DFT results

A surface Ti atom (bonded to 5 O, and to F of the adsorbate; 0.6 Å below the adsorbate-free surface's top heavy atom) beside reacted SiF4 (split into F3Si (on O and Ti) and F (on Ti)) on bare anatase TiO2(101) (coverage 0.86 per nm²) was studied in r²SCAN+rVV10 (remark: other products may be lower), where its length of the shortest titanium–oxygen bond equals 1.91 Å, its longest Ti–O bond length equals 2.13 Å and its Ti–F bond length to the adsorbate equals 1.78 Å.